polar Pca2₁ phase of ZrO2 with 6.25 cat.% La and compensating vacancies on 1.56% of O sites, (111) layer under equibiaxial strain of +2%, one Zr30La2O63 special quasi-random cell, domain-wall-free switching through Pbcm with oxygen displaced across the cation layers; r2SCAN meta-GGA (remark: the same calculation in r2SCAN+rVV10 missed its lab check; real films switch at far lower fields); homogeneous-switching coercive field from the path's steepest slope, forward: 16.1 MV/cm; intrinsic coercive field from the maximum slope of the switching path, backward: 14.9 MV/cm
Sc,Cl-codoped polar orthorhombic Hf0.5Zr0.5O2 (Pca2₁) with Sc on 6.25% of cation sites and Cl on 3.12% of anion sites, no applied stress, Hf15Zr15Sc2O62Cl2 quasirandom supercell (one configuration), homogeneous reversal via polar-spacer layer interchange; DFT (PBEsol) (remark: the same calculation in r2SCAN+rVV10 missed its lab check; real films switch at far lower fields); homogeneous-switching coercive field from the path's steepest slope, forward: 12.8 MV/cm; intrinsic coercive field from the maximum slope of the switching path, backward: 4.9 MV/cm
Gd,F-codoped polar orthorhombic HfO2 (Pca2₁) with Gd on 12.5% of cation sites and F on 6.25% of anion sites, zero stress, single Hf28Gd4O60F4 SQS, homogeneous polarization switching via Pbcm, O ions crossing the cation planes; DFT (PBEsol) (remark: the same calculation in r2SCAN+rVV10 missed its lab check; real films switch at far lower fields); homogeneous-switching coercive field from the path's steepest slope, forward: 17.6 MV/cm; intrinsic coercive field from the maximum slope of the switching path, backward: 17.2 MV/cm
Li-Si co-doped wurtzite GaN with 8.33% Li and 16.7% Si on the cation sites, cell relaxed to zero stress, single Ga36Si8Li4N48 SQS, all units switched together via the layered hexagonal phase; r²SCAN+rVV10 (remark: this method missed its lab check; real films switch at far lower fields); homogeneous-switching coercive field from the path's steepest slope, forward: 48.2 MV/cm; intrinsic coercive field from the maximum slope of the switching path, backward: 47.0 MV/cm
Ca-Hf co-doped wurtzite AlN with 8.33% Ca and 8.33% Hf on the cation sites, biaxially strained (+2%) (0001) film, single Al40Ca4Hf4N48 SQS, coherent polarization reversal through the layered hexagonal phase; DFT (PBEsol) (remark: the same calculation in r2SCAN+rVV10 missed its lab check; real films switch at far lower fields); homogeneous-switching coercive field from the path's steepest slope, forward: 20.1 MV/cm; intrinsic coercive field from the maximum slope of the switching path, backward: 19.2 MV/cm
wurtzite GaN with Gd on 33.3% of the cation sites, (0001) film at 0% biaxial strain, one quasi-random Ga32Gd16N48 cell, uniform polarization reversal through the layered hexagonal structure; r²SCAN+rVV10 (remark: this method missed its lab check; real films switch at far lower fields); homogeneous-switching coercive field from the path's steepest slope, forward: 30.4 MV/cm; intrinsic coercive field from the maximum slope of the switching path, backward: 30.8 MV/cm
polar orthorhombic (Pca21) Hf0.5Zr0.5O2 with N on 3.12% of the anion sites and compensating vacancies on 1.56% of the O sites, (111) film at 0% biaxial strain, one quasi-random Hf16Zr16O61N2 cell, uniform polarization reversal through the tetragonal structure; r2SCAN meta-GGA (remark: the same calculation in r2SCAN+rVV10 missed its lab check; real films switch at far lower fields); homogeneous-switching coercive field from the path's steepest slope, forward: 12.7 MV/cm; intrinsic coercive field from the maximum slope of the switching path, backward: 9.9 MV/cm
polar Pca2₁ phase of Hf0.5Zr0.5O2 with 12.5 cat.% Ce, (001) thin film, in-plane biaxial strain +2%, one Hf14Zr14Ce4O64 quasirandom supercell, homogeneous ferroelectric switching along the polar/spacer layer-exchange path; DFT (PBEsol) (remark: the same calculation in r2SCAN+rVV10 missed its lab check; real films switch at far lower fields); homogeneous-switching coercive field from the path's steepest slope, forward: 16.5 MV/cm; intrinsic coercive field from the maximum slope of the switching path, backward: 19.4 MV/cm
polar orthorhombic (Pca21) HfO2 with Y on 6.25% of the cation sites and compensating vacancies on 1.56% of the O sites, (001) film at 0% biaxial strain, one quasi-random Hf30Y2O63 cell, uniform polarization reversal with oxygen crossing the cation planes, through Pbcm; DFT (PBEsol) (remark: the same calculation in r2SCAN+rVV10 missed its lab check; real films switch at far lower fields); homogeneous-switching coercive field from the path's steepest slope, forward: 19.0 MV/cm; intrinsic coercive field from the maximum slope of the switching path, backward: 18.7 MV/cm
polar orthorhombic (Pca21) ZrO2 with In on 6.25% of the cation sites and compensating vacancies on 1.56% of the O sites, (111) film at -2% biaxial strain, one quasi-random Zr30In2O63 cell, uniform polarization reversal with the polar and spacer layers swapping roles; DFT-LDA (remark: the same calculation in r2SCAN+rVV10 missed its lab check; real films switch at far lower fields); homogeneous-switching coercive field from the path's steepest slope, forward: 9.9 MV/cm; intrinsic coercive field from the maximum slope of the switching path, backward: 7.6 MV/cm
Mg-Hf co-doped wurtzite AlN with 16.7% Mg and 16.7% Hf on the cation sites, biaxially strained (-1%) (0001) film, single Al32Mg8Hf8N48 SQS, coherent polarization reversal through the layered hexagonal phase; r²SCAN+rVV10 (remark: this method missed its lab check; real films switch at far lower fields); homogeneous-switching coercive field from the path's steepest slope, forward: 28.4 MV/cm; intrinsic coercive field from the maximum slope of the switching path, backward: 27.9 MV/cm
polar orthorhombic (Pca21) ZrO2 with Er on 6.25% of the cation sites and compensating vacancies on 1.56% of the O sites, (111) film at +2% biaxial strain, one quasi-random Zr30Er2O63 cell, uniform polarization reversal with oxygen crossing the cation planes, through Pbcm; r2SCAN meta-GGA (remark: the same calculation in r2SCAN+rVV10 missed its lab check; real films switch at far lower fields); homogeneous-switching coercive field from the path's steepest slope, forward: 17.2 MV/cm; intrinsic coercive field from the maximum slope of the switching path, backward: 16.0 MV/cm
Pca2₁ ZrO2 with Ca on 6.25% and Ta on 12.5% of the cation sites, zero stress, single Zr26Ta4Ca2O64 SQS, homogeneous polarization switching via Pbcm, O ions crossing the cation planes; r2SCAN meta-GGA (remark: the same calculation in r2SCAN+rVV10 missed its lab check; real films switch at far lower fields); homogeneous-switching coercive field from the path's steepest slope, forward: 15.2 MV/cm; intrinsic coercive field from the maximum slope of the switching path, backward: 18.6 MV/cm
w-GaN:Dy with Dy at 4.17% of cation sites, cell relaxed to zero stress, single Ga46Dy2N48 SQS, all units switched together via the layered hexagonal phase; DFT-LDA (remark: the same calculation in r2SCAN+rVV10 missed its lab check; real films switch at far lower fields); homogeneous-switching coercive field from the path's steepest slope, forward: 39.1 MV/cm; intrinsic coercive field from the maximum slope of the switching path, backward: 38.8 MV/cm
polar orthorhombic (Pca21) HfO2 with Be on 3.12% of the cation sites and compensating vacancies on 1.56% of the O sites, (001) film at -2% biaxial strain, one quasi-random Hf31BeO63 cell, uniform polarization reversal with the polar and spacer layers swapping roles; r²SCAN+rVV10 (remark: this method missed its lab check; real films switch at far lower fields); homogeneous-switching coercive field from the path's steepest slope, forward: 15.2 MV/cm; intrinsic coercive field from the maximum slope of the switching path, backward: 16.3 MV/cm
wurtzite ZnO with Na on 8.33% of the cation sites and In on 8.33% of the cation sites, stress-free, one quasi-random Zn40Na4In4O48 cell, uniform polarization reversal through the layered hexagonal structure; DFT-LDA (remark: the same calculation in r2SCAN+rVV10 missed its lab check; real films switch at far lower fields); homogeneous-switching coercive field from the path's steepest slope, forward: 13.1 MV/cm; intrinsic coercive field from the maximum slope of the switching path, backward: 11.1 MV/cm